Computed values

polar Pca2_1 Hf$_{0.5}$Zr$_{0.5}$O$_{2}$(001) slab between the (110) faces of two molybdenum electrodes shorted together, 8 cation planes thick, ordered alloy, bcc Mo strained to fit the film, single domain, polarization counted from cubic fluorite, with In in place of all the outermost cations and 1/2 O removed for each outermost cation at its top interface, polarized away from the top interface, planes counted from the interface that the polarization points away from / r²SCAN+rVV10 (remark: not checked against measurements; an interface reacted) / out-of-plane polar cation-anion offset in cation plane 2 0.21 Å / out-of-plane polar cation-anion offset in cation plane 3 0.16 Å / out-of-plane polar cation-anion offset in cation plane 4 0.17 Å / out-of-plane polar cation-anion offset in cation plane 5 0.16 Å / out-of-plane polar cation-anion offset in cation plane 6 0.16 Å / out-of-plane polar cation-anion offset in cation plane 7 0.15 Å